Crystal, Symmetry, Method, Crystallographic density Dx [g/cc], E_hull (compound itself excluded from the hull) [meV/atom], Density of states at the Fermi level [per eV per atom], observed
erbium iridium boride (ErIr3B2), No. 191, r²SCAN, 16.01, 5, 0.28, "ErIr3B2 (C2/m): density 16.16 g/cm³ (calculated from unit cell, X-ray diffraction)"